Computed values

SiCl4 on the Si-terminated CoSi2(111) surface bearing 3.4 acetylacetonate ligands per nm² (1.49 nm² cell, acac: acetylacetonate) was studied in rev-vdW-DF2 (remark: this method missed its lab check on clean surfaces; the surface itself rearranges; the layer rearranges into a lower form than its reference; the layer has a lower arrangement that the search missed), where its adsorption energy, with more negative values meaning stronger binding equals -0.34 eV.
an individual Mg atom on the (100) surface of Al was studied in transition-state theory on r²SCAN+rVV10 (remark: this method missed its lab check on barriers; the prefactor is assumed, and may be tenfold off), where its exchange rate per path with a surface atom at 25 °C equals 4.9e+06 s⁻¹, its exchange rate per path with a surface atom at 100 °C equals 8.7e+07 s⁻¹, its exchange rate per path with a surface atom at 250 °C equals 2.3e+09 s⁻¹ and its exchange rate per path with a surface atom at 400 °C equals 1.4e+10 s⁻¹.
The germanium-vacancy pair (Ge_Y–Vac_Y) in C-type Y2O3 (charge -2, on the Y site with 6 O at 2.28 Å and the Y site with 6 O at 2.25 to 2.33 Å, atom: O with 3 Y at 2.13 to 2.24 Å, 2.6 Å from the defect) was studied in DFT-r2SCAN, where its net Bader charge on O in the ground state equals -1.43 e and its change in O Bader charge relative to the perfect crystal equals 0.04 e.
a Ge dangling bond (backed by two Si and one Ge) with P in place of the Ge near the interface of SiO2 on relaxed Si0.5Ge0.5(001) (0.9 Å into the Si0.5Ge0.5 from interface 1) was studied in DFT-r2SCAN (remark: one site in one model; shallow levels aren't counted), where its charge state stable throughout the band gap of Si0.5Ge0.5 equals 0.00 e.
Within r²SCAN on HSE06 geometries, the aluminum-aluminum pair (Al_Ge–Al_Ge) in tetragonal GeO2 (charge -1, spin 1/2, about Cs symmetry, nucleus: O with 3 Ge at 1.89 to 1.90 Å, 2.66 Å from the atom with the most spin, mean of 2 alike) is found to have an electric quadrupole interaction constant eQV_zz/h of O-17 of 7.33 MHz and an atomic spin population (Voronoi partitioning) of 0.026 electrons.
Within DFT-HSE06, Lu on Hf's site next to interstitial Cu in monoclinic HfO2 (P21/c) (charge +1, spin 1/2, about C1 symmetry, nucleus: O with 1 Cu at 1.91 Å and 3 Hf at 2.13 to 2.19 Å, 1.91 Å from the atom with the most spin) is found to have a p-orbital spin population in the atom's PAW sphere of 0.078 electrons.
Substitutional magnesium on the aluminum site (Mg_Al) in ordered Ga0.5Al0.5Sb (P-4m2) (an ordered alloy, with the pure elements as reservoirs) was studied in DFT-HSE06 (remark: not checked against measurements), where its formation energy for E_F in the middle of the band gap equals 0.19 eV, its favored charge state for the Fermi level at the gap center equals -1 e and its defect formation energy at the valence band maximum (q = -1) equals 0.74 eV.
Substitutional magnesium on the carbon site (Mg_C) in 4H-SiC (4H polytype, quasi-cubic (k) C site, neutral, Mg relaxed off the site, like an interstitial beside a vacancy) was studied in HSE06 (partly with r²SCAN force constants) + T-matrix (remark: not checked against measurements; from a small supercell, whose images affect the defect strongly), where its frequency of the lowest phonon-scattering resonance, sharp or broad, determined from scattering phase shifts equals 5.8 THz.
Within rev-vdW-DF2, an ordered monolayer of the phosphonic acid C11H25O4P (R-PO(OH)2 → RPO3H* + ½ H2, R = 11-hydroxyundecyl) on clean Pt(111) single-crystal surface (5 molecules per nm², 1 per cell) (remark: includes a rearrangement of the surface) is found to have a total number of gauche linkages in the tails of 0 per cell, a mean count of surface attachment bonds of 2 per molecule and an average O–Pt bond length (molecule–surface) of 2.17 Å.
A Ga atom (bonded to 4 O; 2.98 Å from the defect) at interstitial H (charge -1; as H on metal; nearest metals Ga at 1.5 Å, Ga at 2.6 Å, Ga at 2.9 Å, In at 2.9 Å and Ga at 3.0 Å) in In-Ga-O in the amorphous phase (In:Ga at. ratio 1:1) was studied in DFT-r2SCAN (remark: such values missed their lab check; a learned potential made the glass; usually not the lowest form at this charge; includes a lasting rearrangement of the glass), where its C_Q(⁷¹Ga) equals -12.8 MHz and its asymmetry parameter η of the electric field gradient tensor equals 0.85.
An added Si atom (bonded to 1 O at 1.68 Å and 3 N at 1.78 to 1.88 Å; 0.5 Å outside the electrode's outer plane) at Si on Ti's site (0.5 Å outside the electrode's outer plane) in a stack of TiN(001)/m-HfO2(010)/TiN(001) stack was studied in DFT-r2SCAN (remark: one small model of the interface; the stack has a lower, rebuilt form), where its Si Bader charge (ground state) equals 3.11 e.
An O atom (neighbours Ga at 1.84 Å (which has 4 O), Ga at 1.84 Å (4 O), Zn at 2.02 Å (4 O)) in amorphous InGaZnO4 of low density (5.24 g/cm³) (defect-free, quenched sample 7, 1 eV broadening, energy scale calibrated to ZnO's measured peak) was studied in r²SCAN with half a core hole (remark: not checked against measurements; a learned potential made the glass), where its oxygen K-edge photoabsorption cross section at peak 1 of 2 equals 1.40 Mb and its absolute height of the 2nd of 2 peaks in the oxygen K-edge absorption spectrum equals 0.41 Mb.
Within DD-r²SCAN, the carbon-tellurium pair (C_Si–Te_Si) in Si-I (in its lowest form at each charge) is found to have a defect relaxation volume in charge state +1 at E_F = E_VBM of -5.4 Å^3, a relaxation volume in charge state +1 with the Fermi level at the conduction band minimum of -8.1 Å^3, a rate of change of the formation energy with equibiaxial tensile strain in (001), charge +1, Fermi level at the top of the valence band of 42 meV/%, a dE_f/dε for uniaxial stress ∥ [110] (ε > 0 in tension, q = +1, E_F = E_VBM, min. over orientations) of -38 meV/% and a max ∂E_form/∂ε for [110] uniaxial stress, tension positive, maximum taken over orientations, charge state q = +1, ε_F = VBM of 77 meV/%.
Within DFT-PBEsol, the band of the antisymmetric N-C stretch of CH3 bonded to N (3 modes per cell) at the reacting site after the step Ge-O-H* + Hf(NMe2)4 → Ge-O-Hf(NMe2)3* + HNMe2 (earlier: GeCl4 binds at O-H and loses Cl as HCl, then H2O replaces the grafted group's Cl with OH, releasing HCl (three times)) on α-cristobalite SiO2(101) with 4.9 single silanols per nm² (1.6 nm² cell) (remark: the product may have lower forms) is found to have an avg. bond length (stretching bonds) of 1.450 Å.
gaseous Ru(allyl)2(cod) (name: bis(allyl)(1,5-cyclooctadiene)ruthenium) was studied in binary-encounter-Bethe (BEB) theory on G0W0 levels//ωB97X-D3(BJ) (remark: not checked against measurements), where its total electron-impact ionization cross section at the peak equals 47.3 Å² and its electron impact energy at maximum σ_ion equals 70 eV.
Within DFT-r2SCAN, Zn diffusing along a symmetric Σ5 (310)[001] tilt boundary in BCC molybdenum (remark: this method missed its lab check) is found to have an activation enthalpy of diffusion in the [001] direction, including any defect formation enthalpy of 2.47 eV, an activation enthalpy of diffusion in the [1-30] direction, including any defect formation enthalpy of 2.47 eV, a minimum activation energy over directions, referenced to bulk diffusion of -1.88 eV and a Q_gb − Q_v + E_seg (minimum over directions, E_seg < 0 for segregation) of -2.24 eV.